Calculated properties

CsNa2NpI8 in P2/m by r2SCAN+U → magnitude of the Na quadrupole coupling constant 0.870 MHz, maximum sodium nuclear quadrupole resonance (NQR) frequency 0.437 MHz
monoclinic SrIn(PO4)2 in #12 by r2SCAN meta-GGA → magnitude of the In quadrupole coupling constant 77.1 MHz, maximum indium nuclear quadrupole resonance (NQR) frequency 11.8 MHz, EFG tensor eigenvalue Vzz for P -1.41 ×10²¹ V/m², asymmetry parameter η of the P EFG tensor 0.51
orthorhombic CaLaPd2In4 in #38 by r2SCAN meta-GGA → magnitude of the La quadrupole coupling constant 40.5 MHz, maximum lanthanum nuclear quadrupole resonance (NQR) frequency 8.66 MHz
Ta2MnNi9 in P4/mmm by r2SCAN meta-GGA → magnitude of the Mn quadrupole coupling constant 2.58 MHz, maximum manganese nuclear quadrupole resonance (NQR) frequency 0.774 MHz
trigonal ordered ZrNi2Ga0.5Al0.5 in #164 by r2SCAN meta-GGA → magnitude of the Ga quadrupole coupling constant 44.7 MHz, maximum gallium nuclear quadrupole resonance (NQR) frequency 22.4 MHz, EFG tensor eigenvalue Vzz for Al 3.87 ×10²¹ V/m², asymmetry parameter η of the Al EFG tensor 0.00, magnitude of the Al quadrupole coupling constant 13.7 MHz, maximum aluminum nuclear quadrupole resonance (NQR) frequency 4.12 MHz
hexagonal U2Co3Al in #194 by r2SCAN meta-GGA → magnitude of the Al quadrupole coupling constant 3.50 MHz, maximum aluminum nuclear quadrupole resonance (NQR) frequency 1.05 MHz
CsTlTcCl6 in P-31c by r2SCAN+rVV10 → magnitude of the Cl quadrupole coupling constant 28.8 MHz, maximum chlorine nuclear quadrupole resonance (NQR) frequency 14.5 MHz
Cu2SbSe4 in P-42m by r2SCAN meta-GGA → magnitude of the Sb quadrupole coupling constant 18.5 MHz, maximum antimony nuclear quadrupole resonance (NQR) frequency 5.55 MHz, EFG tensor eigenvalue Vzz for Se 39.2 ×10²¹ V/m², asymmetry parameter η of the Se EFG tensor 0.25
MoPt2Zn in P4/mmm by r2SCAN meta-GGA → magnitude of the Zn quadrupole coupling constant 4.34 MHz, maximum zinc nuclear quadrupole resonance (NQR) frequency 1.30 MHz
orthorhombic TiMoB4 in #71 by r2SCAN meta-GGA → magnitude of the Mo quadrupole coupling constant 2.27 MHz, maximum molybdenum nuclear quadrupole resonance (NQR) frequency 0.639 MHz, EFG tensor eigenvalue Vzz for B 0.36 ×10²¹ V/m², asymmetry parameter η of the B EFG tensor 0.65, magnitude of the B quadrupole coupling constant 0.357 MHz, maximum boron nuclear quadrupole resonance (NQR) frequency 0.191 MHz
monoclinic Ti2TaW6 in #12 by r2SCAN meta-GGA → magnitude of the Ta quadrupole coupling constant 818 MHz, maximum tantalum nuclear quadrupole resonance (NQR) frequency 171 MHz
La2CuTiS5 in Cmc21 by r2SCAN meta-GGA → magnitude of the Ti quadrupole coupling constant 10.1 MHz, maximum titanium nuclear quadrupole resonance (NQR) frequency 2.17 MHz
tetragonal Sc4Ir3Ga in #123 by r2SCAN meta-GGA → magnitude of the Ga quadrupole coupling constant 0.454 MHz, maximum gallium nuclear quadrupole resonance (NQR) frequency 0.227 MHz
U2Ni2In in P4/mbm by r2SCAN meta-GGA → magnitude of the In quadrupole coupling constant 102 MHz, maximum indium nuclear quadrupole resonance (NQR) frequency 17.0 MHz
rhombohedral NaAg2BiI6 in #146 by r2SCAN+rVV10 → magnitude of the Bi quadrupole coupling constant 33.5 MHz, maximum bismuth nuclear quadrupole resonance (NQR) frequency 5.58 MHz
tetragonal ordered Hf0.5Ti0.5VGe in #107 by r2SCAN meta-GGA → magnitude of the Ti quadrupole coupling constant 15.5 MHz, maximum titanium nuclear quadrupole resonance (NQR) frequency 3.32 MHz, EFG tensor eigenvalue Vzz for V -1.42 ×10²¹ V/m², asymmetry parameter η of the V EFG tensor 0.21, magnitude of the V quadrupole coupling constant 1.79 MHz, maximum vanadium nuclear quadrupole resonance (NQR) frequency 0.381 MHz
NaErGeO4 in Pnma by r2SCAN meta-GGA → magnitude of the Ge quadrupole coupling constant 29.2 MHz, maximum germanium nuclear quadrupole resonance (NQR) frequency 4.51 MHz
tetragonal La2Ni4InGe3 in #115 by r2SCAN meta-GGA → magnitude of the In quadrupole coupling constant 193 MHz, maximum indium nuclear quadrupole resonance (NQR) frequency 32.1 MHz
orthorhombic CrMnP2 in #26 by r2SCAN meta-GGA → magnitude of the Mn quadrupole coupling constant 24.7 MHz, maximum manganese nuclear quadrupole resonance (NQR) frequency 6.82 MHz
Y3ZnN in Cmcm by r2SCAN meta-GGA → magnitude of the N quadrupole coupling constant 0.269 MHz, maximum nitrogen nuclear quadrupole resonance (NQR) frequency 0.232 MHz
hexagonal ordered LaGa1.5Al1.5 in #187 by r2SCAN meta-GGA → magnitude of the Al quadrupole coupling constant 3.22 MHz, maximum aluminum nuclear quadrupole resonance (NQR) frequency 0.926 MHz
monoclinic HfZrTiNi3PdAs4 in #6 by r2SCAN meta-GGA → magnitude of the Zr quadrupole coupling constant 14.5 MHz, maximum zirconium nuclear quadrupole resonance (NQR) frequency 4.28 MHz, EFG tensor eigenvalue Vzz for Ti -2.09 ×10²¹ V/m², asymmetry parameter η of the Ti EFG tensor 0.73, magnitude of the Ti quadrupole coupling constant 12.5 MHz, maximum titanium nuclear quadrupole resonance (NQR) frequency 2.52 MHz
monoclinic Ba2In2Sn2As in #12 by r2SCAN meta-GGA → magnitude of the As quadrupole coupling constant 151 MHz, maximum arsenic nuclear quadrupole resonance (NQR) frequency 75.5 MHz
orthorhombic SrPdPtGa5 in #44 by r2SCAN meta-GGA → magnitude of the Pd quadrupole coupling constant 23.7 MHz, maximum palladium nuclear quadrupole resonance (NQR) frequency 6.32 MHz